Ge3O8Si in R-3 was studied in optB86b-vdW, where its computed band gap equals 1.88 eV. Within evGW0@r2SCAN, GaBNP in Pmc21 (-2.4% uniaxial strain along [100]) is found to have a computed band gap of 1.40 eV. HgZnSe2 in Cm (at 4 GPa) was studied in GGA-PBEsol, where its lowest optical-branch frequency at the BZ center (negative for an imaginary mode) equals 12.37 1/cm. Within HSEsol+SOC, the Ir-Rh-Zn-Al compound IrRhZnAl in F-43m is found to have a computed band gap of 0.00 eV. Within r²SCAN, barium sodium oxide (Ba2NaO3) in Immm (remark: without LO-TO splitting) is found to have a top zone-centre optical mode of 497 1/cm. Within PET-OMAD-S (machine-learned potential), yttrium zirconium titanium nitride (Y3ZrTi2N6) in C2/m is found to have a vt (polycrystal) of 4.838 km s⁻¹ and a θD from the mean sound velocity of 697.9 K. Within r²SCAN, α-tin monosulfide (-3.6% biaxial strain in the (010) plane) is found to have an elastic strain energy of 9.265 meV per atom and a half-trace of the in-plane stress tensor (compression negative) of -1.790 GPa. Ta2V2WMo in P4mm (on the lattice of Ta2V2WCr) was studied in r²SCAN, where its lowest optical-branch frequency at the BZ center (negative for an imaginary mode) equals 36.61 1/cm. Within DFT-LDA, the Ni-Au-Sn compound Ni2AuSn in I4/mmm is found to have a formation energy of -0.16 eV/atom. Within revM11, the Li-Nb-Pt-Zn compound LiNbPtZn in F-43m is found to have a computed band gap of 5.26 eV. C2MoN2Nb3 in P3m1 was studied in vdW-DF-cx, where its density of states within about 0.2 eV of the Fermi energy equals 0.309 states/eV per atom. Ge2SiSn in R3m (at 0.5 GPa) was studied in rSCAN, where its density of states within about 0.2 eV of the Fermi energy equals 0.022 states/eV per atom. Within rVV10, indium gallium selenide (In3GaSe4) in R3m (+1.6% uniaxial strain along [11-20]) is found to have an elastic strain energy of 1.197 meV per atom and an axial stress under uniaxial loading (tensile positive) of 0.806 GPa. Y2N in R-3m was studied in GGA-PBEsol, where its V/N equals 20.4 Å^3/atom. Within DFT-LDA, Cs2KRuH6 in Fm-3m is found to have a V/N of 16.2 Å^3/atom. the Sr-Ni-Au-Zn compound SrNiAuZn in R3m was studied in r2SCAN+rVV10, where its density of states within about 0.2 eV of the Fermi energy equals 0.422 states/eV per atom and its ⟨vF⟩ equals 5.742 10⁵ m/s.